Calculated properties

## polar orthorhombic (Pca21) HfO2 with Al on 3.12% of the cation sites, Y on 3.12% of the cation sites and compensating vacancies on 1.56% of the O sites, stress-free, one quasi-random Hf30AlYO63 cell
DFT-HSE06 results
remark: not checked against measurements
lattice constant a: 5.256 Å
lattice constant b: 5.041 Å
lattice constant c: 5.079 Å